At the PET-OMat-S (machine-learned potential) level, CoNiPt2 in Pmmm (Pmmm order with 50% unlike pairs) shows a volume of 13 Å³ per atom.
At the r2SCAN level, Na2BeGeP2 in P3m1 shows a volume of 19 Å³ per atom.